Computed values

Zr2TiAu (P4/mmm), (110) surface, 6.6 Å film / vdW-DF / D(E) averaged from about 0.2 eV below to about 0.2 eV above EF: 1.355 states/eV per atom
tetragonal Fe8Ga (I4/mmm), (110) surface plane, 11.9-Å-thick slab / BEEF-vdW / D(E) averaged from about 0.2 eV below to about 0.2 eV above EF: 1.072 states/eV per atom / spin polarization around the Fermi energy: -51.89 % / largest local spin magnetic moment μ_spin: 2.664 μ_B
rhombohedral InBi2Se4 (R-3m), freestanding sheet, 1 monolayer / rVV10 / D(E) averaged from about 0.2 eV below to about 0.2 eV above EF: 0.690 states/eV per atom
tetragonal MnAg3Se4 (I-42m), (100) surface plane, 8.8-Å-thick slab / DFT (r2SCAN) / D(E) averaged from about 0.2 eV below to about 0.2 eV above EF: 0.394 states/eV per atom / spin polarization around the Fermi energy: 60.32 % / largest local spin magnetic moment μ_spin: 3.660 μ_B
cubic IrRhIn2 (Fm-3m), (110) surface plane, 4.5-Å-thick slab / DFT-PBEsol (remark: doubtful) / D(E) averaged from about 0.2 eV below to about 0.2 eV above EF: 0.861 states/eV per atom
TiFe2Rh, film with its surfaces parallel to the (110) planes, thickness ≈ 8 Å, Os substituted for the outermost Fe / BLYP / D(E) averaged from about 0.2 eV below to about 0.2 eV above EF: 1.006 states/eV per atom / spin polarization around the Fermi energy: -12.13 % / largest local spin magnetic moment μ_spin: 2.571 μ_B
Pt2Ag3 (I4/mmm) / r²SCAN+SOC / D(E) averaged from about 0.2 eV below to about 0.2 eV above EF: 0.472 states/eV per atom
Ba2CoN2 (C2/m), (010) surface, 8.4 Å film / DFT (r2SCAN) (remark: doubtful: the cell isn't fully relaxed) / D(E) averaged from about 0.2 eV below to about 0.2 eV above EF: 0.271 states/eV per atom / spin polarization around the Fermi energy: -41.72 % / largest local spin magnetic moment μ_spin: 1.172 μ_B